DFT results

OsCs2OCl5 (I4mm, #107) by r²SCAN+rVV10 => largest spin moment within a sphere 1.00 μB
intermetallic La4Zn2In (R-3m, #166) by DFT-r2SCAN => mean Bader basin volume (La) 29.2 Å³, mean Bader basin volume (Zn) 29.7 Å³, mean Bader basin volume (In) 32.4 Å³
CsRb3Ag2As2 (Pm) by r²SCAN+rVV10 => electrons per atom (filled shells, As 4s) 1.8, band centre from the valence band top (filled shells, As 4s) -9.50 eV, electrons per atom (filled shells, As 4p) 4.6, band centre from the valence band top (filled shells, As 4p) -1.00 eV
magnesium rhodium aluminum germanide (Mg2Rh4AlGe) (P4/mmm, #123) by DFT-r2SCAN => field gradient Vzz (Ge) 0.47 ×10²¹ V/m², field gradient's asymmetry (Ge) 0.00, quadrupole coupling size (Ge) 2.21 MHz, highest NQR line (Ge) 0.368 MHz
KCuPd2F8 (P-1) by DFT-r2SCAN => calculated band gap 0.36 eV
PuRu3B2 (P6/mmm) by DFT-r2SCAN => colour CIELAB (L*) 77, colour CIELAB (a*) 1, colour CIELAB (b*) 8, colour CIELAB (C*) 8
C4H10AuO2PSe2 (Iba2, #45) by r²SCAN+rVV10 shifted to the HSE06 gap => calculated onset above band gap 0.00 eV, onset of direct absorption at 10 per μm 2.58 eV, direct absorption at 589 nm 0.00 per μm, efficiency of an ideal solar cell 0.5 μm thick by direct absorption 12.3 %
Sr4GaP4 (P42/nmc) by r²SCAN+rVV10 => shear modulus 26.8 GPa, Young's modulus 68.6 GPa, Poisson ratio 0.28, density 3.72 g/cm³, hydrostatic bulk modulus 51.6 GPa, universal anisotropy index 0.35
silver protactinium sulfide (AgPaS3) (Pmc2_1, #26) by DFT-r2SCAN => reflectance (450 nm) 32 %, reflectance (550 nm) 37 %, reflectance (633 nm) 38 %, reflectance (650 nm) 39 %
Sm3CBr5 (P-1, #2) by r²SCAN+rVV10 => formation energy -1.83 eV per atom
scandium cobalt silicide (Sc2Co2Si) (Immm, #71) by DFT-r2SCAN => volume 15.3 Å³ per atom
magnesium manganese carbide (MgMn2C) (P6_3/mmc, #194) by DFT-r2SCAN => states at the Fermi level per eV per atom of its element (Mn 3d) 0.56, states at the Fermi level per eV per atom of its element (C 2p) 0.069
K3Ta2AsSe11 (Cc) by r²SCAN+rVV10 => calculated band gap 1.45 eV
C10H5F5Fe (P21/m) by r²SCAN+rVV10 => electrons per atom (filled shells, F 2p) 5.2, band centre from the valence band top (filled shells, F 2p) -7.07 eV
LaRhAl4 (Cmcm) by DFT-r2SCAN => unscreened plasma energy of free electrons 4.28 eV, least unscreened plasma energy over polarisations 2.71 eV, lowest plasmon 14.81 eV, plasmonic quality −ε1/ε2 at 633 nm 0.21, sunlight absorbed by an opaque piece 38 %, daylight through a 10 nm film 23 %
sodium lead rhodium oxide (NaPb2RhO6) (R3, #146) by DFT-r2SCAN => field gradient Vzz (Na) 0.55 ×10²¹ V/m², field gradient's asymmetry (Na) 0.00, quadrupole coupling size (Na) 1.38 MHz, highest NQR line (Na) 0.690 MHz, field gradient Vzz (Rh) -0.49 ×10²¹ V/m², field gradient's asymmetry (Rh) 0.00